DFT results

formula	symmetry	case	theory	remark	equilibrium activation energy Q for diffusion via Sc vacancies in the Sc-rich limit, measured from its lowest-energy site [eV]	activation energy for Al-vacancy-mediated diffusion at equilibrium under Sc-rich conditions, referenced to the most stable site [eV]	activation energy for Sc-vacancy-mediated diffusion at equilibrium under Al-rich conditions, referenced to the most stable site [eV]	equilibrium activation energy Q for diffusion via Al vacancies in the Al-rich limit, measured from its lowest-energy site [eV]
ScAl	Pm-3m	dissolved Cd, rich limits set by the pure elements or spontaneous vacancies, ignoring other compounds	optB86b-vdW on r2SCAN geometries	the same calculation in r2SCAN missed its lab check; this route is in doubt	4.33	3.00	1.56	4.03